DFT results

Al8P7As [Amm2], Hg substituting for Al (site 6 of 6), 1 in 16
functional: MN15
remark: doubtful
net magnetic moment of the simulation cell (spin only): 1 μ_B

Gd2Sn2O7 [Fd-3m], Sr substituting for Gd, 1 in 8
functional: DFT (PBEsol)
net magnetic moment of the simulation cell (spin only): 48 μ_B
largest on-site spin moment: 6.847 μ_B

Pb₄F₇I [Cmcm, no. 63], neutral vacancy on the Pb sublattice (4-fold site), 24-atom supercell
functional: r2SCAN+rVV10
remark: doubtful: the moment doesn't fit the electron count, so bands are partly filled on this k-mesh
net magnetic moment of the simulation cell (spin only): 1.125 μ_B
largest on-site spin moment: 0.376 μ_B

Ga₇AlP₄As₄ [R3m, no. 160], neutral Ga on the P site (site 4 of 4), 48-atom supercell
functional: DFT (PBEsol)
remark: doubtful: the moment doesn't fit the electron count, so bands are partly filled on this k-mesh
net magnetic moment of the simulation cell (spin only): 0.893 μ_B
largest on-site spin moment: 0.109 μ_B

KTlTe2 [I4/mcm], As substituting for Te, 1 in 16
functional: PBEsol+D3(BJ)
net magnetic moment of the simulation cell (spin only): 0.999 μ_B
largest on-site spin moment: 0.638 μ_B

GaAl₂As₃ [P6₃mc, no. 186], Ge atom occupying an As lattice site (next to 4 Al), 1 out of 24
functional: r2SCAN+D3(BJ)-ATM
remark: doubtful: the moment doesn't fit the electron count, so bands are partly filled on this k-mesh
net magnetic moment of the simulation cell (spin only): 0.555 μ_B
largest on-site spin moment: 0.115 μ_B

Rb₂Sb₂Al₂O₇ [P3̄m1, no. 164], H atom occupying an O lattice site (5-fold site), 1 out of 14
functional: r2SCAN meta-GGA
net magnetic moment of the simulation cell (spin only): 1.001 μ_B
largest on-site spin moment: 0.307 μ_B

ZrGeO₄ [I4₁/amd, no. 141], P atom occupying an O lattice site, 1 out of 24
functional: r2SCAN meta-GGA
net magnetic moment of the simulation cell (spin only): 1 μ_B
largest on-site spin moment: 0.386 μ_B

Ba₃Y₄O₉ [R3, no. 146], Pt atom occupying an Y lattice site (site 2 of 4), 1 out of 8
functional: r2SCAN meta-GGA
net magnetic moment of the simulation cell (spin only): 1 μ_B
largest on-site spin moment: 0.467 μ_B

NiGa₂O₄ [I4₁/amd, no. 141], Pb atom occupying a Ga lattice site, 1 out of 8
functional: r2SCAN meta-GGA
net magnetic moment of the simulation cell (spin only): 7.209 μ_B

InGaTe₂, Ni atom occupying an In lattice site in a sheet, 1 out of 9
functional: vdW-DF-cx
remark: doubtful: the moment doesn't fit the electron count, so bands are partly filled on this k-mesh
net magnetic moment of the simulation cell (spin only): 1.48 μ_B
largest on-site spin moment: 0.747 μ_B

AgC4NH3I [P-1], Ga substituting for C (site 3 of 4), 1 in 16
functional: SCAN+rVV10
net magnetic moment of the simulation cell (spin only): 1 μ_B
largest on-site spin moment: 0.324 μ_B

CuHgSeBr [Pmma], Sb substituting for Hg (site 2 of 2), 1 in 8
functional: DD-RSH-CAM
remark: doubtful
net magnetic moment of the simulation cell (spin only): 0.500 μ_B
largest on-site spin moment: 0.117 μ_B

OsClBr₃ [Cc, no. 9], neutral vacancy on the Os sublattice, 30-atom supercell
functional: r2SCAN meta-GGA
net magnetic moment of the simulation cell (spin only): 12 μ_B
largest on-site spin moment: 1.605 μ_B

CoNi₂CuAl₄ [P4mm, no. 99], neutral vacancy on the Cu sublattice, 32-atom supercell
functional: DFT (PBEsol)
remark: doubtful
net magnetic moment of the simulation cell (spin only): 1.738 μ_B

Cs₂NbOCl₅ [I4mm, no. 107], Se atom occupying a Cl lattice site (site 1 of 2), 1 out of 20
functional: DFT (PBEsol)
net magnetic moment of the simulation cell (spin only): 1 μ_B
largest on-site spin moment: 0.557 μ_B

MnAu2Al [P63/mmc], neutral O interstitial, 32-atom cell
functional: optB88-vdW
remark: doubtful
net magnetic moment of the simulation cell (spin only): 33.08 μ_B

Cd₇ZnS₂Se₆ [Pm, no. 6], As atom occupying a S lattice site (next to 3 Cd and 1 Zn), 1 out of 4
functional: DFT-LDA
remark: doubtful
net magnetic moment of the simulation cell (spin only): 0.335 μ_B
largest on-site spin moment: 0.166 μ_B

Zr₃GeO₈ [I4̄2m, no. 121], Au atom occupying a Zr lattice site (8-fold site), 1 out of 6
functional: DFT (PBEsol)
remark: doubtful: the cell isn't fully relaxed
net magnetic moment of the simulation cell (spin only): 0.833 μ_B
largest on-site spin moment: 0.287 μ_B

Li2CrO2F [P-3m1], neutral O interstitial, 24-atom cell
functional: DFT (PBEsol)
remark: not the ground state
net magnetic moment of the simulation cell (spin only): 12 μ_B
largest on-site spin moment: 2.517 μ_B

SrB₂S₄ [R3̄, no. 148], As atom occupying a S lattice site (2-fold site), 1 out of 24
functional: PBEsol+D3(BJ)
net magnetic moment of the simulation cell (spin only): 1 μ_B
largest on-site spin moment: 0.225 μ_B

LiGaI4 [I-4], Pb substituting for Ga, 1 in 5
functional: DFT (PBEsol)
net magnetic moment of the simulation cell (spin only): 1 μ_B
largest on-site spin moment: 0.134 μ_B

SnCl2 [C2/m], neutral Cl vacancy (site 2 of 3), 27-atom cell
functional: optB86b-vdW
net magnetic moment of the simulation cell (spin only): 0.999 μ_B
largest on-site spin moment: 0.378 μ_B

CsNa2H2F [Immm], neutral Na vacancy, 30-atom cell
functional: BEEF-vdW
remark: doubtful: the moment doesn't fit the electron count, so bands are partly filled on this k-mesh
net magnetic moment of the simulation cell (spin only): 0.835 μ_B
largest on-site spin moment: 0.047 μ_B